Computed values

Q: What does r2SCAN on HSE06 geometries give for Ca on Al's site next to Sc on Al's site in wurtzite AlN [P63mc] (charge +1, spin 1, about Cs symmetry, nucleus: Sc with 4 N at 2.02 to 2.08 Å, part of the defect, 4.7 Å from the atom with the most spin)?
A: The Voronoi spin population of the atom is 0.001 electrons.